DFT results

With r²SCAN, we obtain for hexagonal YbAgSi (P-62m) a partial DOS of Yb 5d states at E_F per eV and Yb atom of 0.46, a partial DOS of Yb 4f states at E_F per eV and Yb atom of 3.84, a partial DOS of Ag 4d states at E_F per eV and Ag atom of 0.12 and a partial DOS of Si 3p states at E_F per eV and Si atom of 0.69.
Calculations on rhombohedral Y2MgTe3 (R-3c) with r²SCAN+rVV10 yield a partial DOS of Y 4d states at E_F per eV and Y atom of 0.82, a partial DOS of Te 5s states at E_F per eV and Te atom of 0.007 and a partial DOS of Te 5p states at E_F per eV and Te atom of 0.061.
Calculations on tetragonal Co2AlGe (P4/mmm) with r²SCAN yield a partial DOS of Co 3d states at E_F per eV and Co atom of 0.34, a partial DOS of Al 3p states at E_F per eV and Al atom of 0.14, a partial DOS of Ge 4s states at E_F per eV and Ge atom of 0.072 and a partial DOS of Ge 4p states at E_F per eV and Ge atom of 0.13.
With r²SCAN, we obtain for monoclinic Ce2GdRu2 (C2/c) a partial DOS of Ce 5d states at E_F per eV and Ce atom of 0.47, a partial DOS of Ce 4f states at E_F per eV and Ce atom of 0.75, a partial DOS of Gd 5d states at E_F per eV and Gd atom of 0.44, a partial DOS of Gd 4f states at E_F per eV and Gd atom of 0.024 and a partial DOS of Ru 4d states at E_F per eV and Ru atom of 0.19.